* Ti5Te2Se2 [C2/m, #12]: PBEsol minimum first-shell coordination distance d_min of Te 2.754 Å, largest Te–ligand distance in the first coordination shell 2.904 Å
* KLaTi2O6 [P4/mmm, #123]: PBE energy per atom referenced to the Amm2 atomic arrangement 21.16 meV/atom
* FeCoPtNi [Pmmm, #47], +2% uniaxial strain along [010]: EAM (force field) volume per atom 12 Å³ per atom
* P2S5 [Fdd2]: PBEsol ΔHf -0.1 eV per atom; vs measured: P4S10 (P-1): formation enthalpy -309.2 kJ/mol (298 K)